Simulation summary

GGA-PBE run on tungsten sulfide WS2, isolated sheet, uniaxial strain ε_xx = +0.5%, x ∥ shortest lattice vector finished: lowest zone-centre optic mode frequency (negative when imaginary) = 280.7 1/cm
LDA run on cubic Au (Im-3m) finished: Fermi-surface average of v_F = 14.14 10⁵ m/s